Calculated properties

formula & case & method & remark & length of the Ti–H bond [angstrom] & shortest Ti-Si bond distance [angstrom] & longest Ti–Si bond [angstrom] & surface–adsorbate Ti–Si bond length [angstrom] \\
\hline
bare C54-TiSi2(001) & surface Ti atom (bonded to H and 8 Si, and to Si of the adsorbate; 0.1 Å above the adsorbate-free surface's top heavy atom) beside intact adsorbed SiH2Cl2, coverage 0.64 per nm² & r²SCAN+rVV10 & the thin slab distorts; the surface is metastable, as it has a lower form; at best metastable, as a reacted form is lower & 1.85 & 2.58 & 3.05 & 2.57 \\